Ge₃Si₃N₈ [#166] | HSE06@PBE | theoretical electronic band gap 2.9 eV
BaTeSe [Fmmm], +0.5% biaxial strain in the (010) plane | HSE06@PBE | theoretical electronic band gap 1.1 eV
In₃SbP₂ [#119], (110) biaxial strain, ε∥ = -1.5%, ε⊥ = 0 | LDA | theoretical electronic band gap 0.0 eV
ScTaPd6 [P4/mmm], +4.5% uniaxial strain along [001] | r2SCAN | theoretical electronic band gap 0.0 eV